{"compound": "monoclinic HfO2", "space_group": "P21/c", "system": "Al on Hf's site next to interstitial H, charge +1, spin 1/2, about C1 symmetry, nucleus: Hf with 7 O at 2.01 to 2.29 Å, 2.13 Å from the atom with the most spin", "method": "HSE06 hybrid DFT", "remark": "a lower, rearranged state exists; the isotropic part lacks core polarization", "principal ¹⁷⁷Hf hyperfine value (smallest in size) [MHz]": -19.9, "principal ¹⁷⁷Hf hyperfine value (middle in size) [MHz]": -21.2, "principal ¹⁷⁷Hf hyperfine value (largest in size) [MHz]": -22.7}